Simulation summary

Calculations on In$_{3}$GaSe$_{2}$S$_{2}$ in #6 with r2SCAN+D3(BJ) yield a harmonic mean of the directional hole effective masses of 0.306 m0.

Calculations on the (110) surface of Pt4Cu in I4/m (4.3 Å film) with r²SCAN yield a work function Φ of 5.56 eV.

Calculations on the (100) surface of Cd2SeTe in P4/nmm (8.3 Å film) with r²SCAN yield a mean nearest-neighbour distance of 2.644 Å, a vertical distance between the film's topmost and bottommost nuclei of 8.231 Å and a smallest interatomic separation of 2.579 Å.

With r2SCAN+rVV10+SOC, we obtain for the (0001) surface plane of TiW$_{3}$ in #166 (t$_{film}$ = 3.7 Å) a specific surface energy of 3.54 J/m2.

With rVV10, we obtain for HfSTe in #11 a near-Fermi-level density of states (DOS, window half-width ≈ 0.4 eV) of 0.150 states/eV per atom.

Calculations on Pb$_\text{Al}$ in CaPt$_{2}$AlGe in #129 (with 10% lead) with r²SCAN yield an a-axis length of 4.207 Å, a lattice parameter c of 10.65 Å, an average distance from the dopant site to its 4 nearest neighbors of 2.718 Å and a ΔV/V (per-atom volumes) of 1.464 %.

With r²SCAN, we obtain for Vac$_\text{Sr}^{0}$ in NaSrBO$_{3}$ (sodium strontium orthoborate) in #14 (simulation box of 48 atoms) a cell spin magnetic moment of 2 μ_B and a largest local spin magnetic moment μ$_{spin}$ of 0.152 μ_B.

With r²SCAN, we obtain for Ag$_{3}$AuS$_{2}$ in #72 (remark: doubtful: it relaxed to a cell whose proportions differ from the given one's by over 8%) an average electron effective mass of 0.26 m0.

With r2SCAN+D3(BJ)-ATM, we obtain for Li substituting for Na in NaLa2RuO6 in P21/c (1 in 4) (remark: not the ground state) a calculated largest eigenvalue gap in the neighborhood of the Fermi level of 1.100 eV and a calculated occupied-unoccupied gap of 1.100 eV.

Calculations on I$_\text{Te}$ in SnTe$_{2}$ (tin ditelluride) in #205 (1 out of 16) with GGA-PBEsol (remark: doubtful: the average over energy may be far from the value at the Fermi level itself, and can even change the other way) yield a near-Fermi-level density of states (DOS, window half-width ≈ 0.4 eV) of 0.296 states/eV per atom.

With r2SCAN+rVV10, we obtain for S substituting for C in rhombohedral graphite (C) in R-3m (1 in 50) an energy of substitution of 4.01 eV.

With r2SCAN+rVV10, we obtain for Al$_\text{Co}$ (site 2 of 3) in Fe$_{7}$Co$_{5}$Ni$_{2}$ in #123 (with 20% aluminum) a near-Fermi-level density of states (DOS, window half-width ≈ 0.4 eV) of 0.732 states/eV per atom, a near-E$_{F}$ spin polarization of -61.00 %, a cell spin magnetic moment of 29.17 μ_B and a largest local spin magnetic moment μ$_{spin}$ of 3.208 μ_B.

Calculations on Ba$_{4}$InO in #88 with SevenNet-0 (machine-learned potential) yield a ΔE$_{f}$ of -1.02 eV/atom.

Calculations on BaAgSi in P63/mmc with PET-OMAD-S (machine-learned potential) yield a ΔE$_{f}$ of -0.29 eV/atom.

Calculations on S$_\text{Br}$ in CsRbBrI in #123 (1 out of 8) with GGA-PBEsol yield a cell spin magnetic moment of 1 μ_B and a largest local spin magnetic moment μ$_{spin}$ of 0.439 μ_B.

With HSE, we obtain for a (11$\bar{2}$0)-cut slab of ScInS$_{2}$ (thickness: approx. 7 Å, indexing: ordered cell, substitution: Se for outermost S) a calculated VBM–CBM gap of 1.75 eV.

Calculations on Mo$_\text{Nb}^{0}$ in Nb$_{2}$V$_{5}$Mo$_{5}$ in #12 (simulation box of 36 atoms) with r2SCAN+SOC yield a near-Fermi-level density of states (DOS, window half-width ≈ 0.4 eV) of 0.865 states/eV per atom.

With HSE12, we obtain for the (100) surface plane of Y$_{3}$Sc$_{2}$InN$_{6}$ in #12 (t$_{film}$ = 10.0 Å) (remark: doubtful: it includes the strain energy of another functional's geometry) a specific surface energy of 2.51 J/m2.

Calculations on Ti$_{2}$TaSn in #123 with PBEsol+DMFT yield a largest persistent d-electron local moment in the paramagnet of 0.099 μ_B, a largest instantaneous d-shell magnetic moment of 1.638 μ_B and a quasiparticle mass enhancement factor m*/m$_{b}$ of 1.121.

With HSEsol, we obtain for the (110) surface plane of Rh$_{2}$ZnGe in #123 (t$_{film}$ = 6.4 Å) a calculated VBM–CBM gap of 0.00 eV.

With vdW-DF2, we obtain for H substituting for O in CaZrTeO6 in P312 (1 in 18) (remark: doubtful: it includes the strain energy of another functional's geometry) an energy of substitution of 3.81 eV.

Calculations on TaIrCuNi3 in R3m with GGA-PBEsol yield a near-Fermi-level density of states (DOS, window half-width ≈ 0.4 eV) of 0.953 states/eV per atom, a frequency of the highest optical mode at Γ in the computed cell of 436.3 1/cm and a TaIrCu$_{4}$–TaIrNi$_{4}$ mixing energy (F$\bar{4}$3m endmembers as reference) of 11.40 meV/atom.

With optB86b-vdW, we obtain for Hf$_{4}$Zr$_{12}$AsP$_{15}$ in #139 a near-Fermi-level density of states (DOS, window half-width ≈ 0.4 eV) of 0.460 states/eV per atom.

With rMS-RPBEl, we obtain for the (010) surface plane of Sc$_{5}$ZrN$_{6}$ in #12 (t$_{film}$ = 14.3 Å) a work function Φ of 1.85 eV.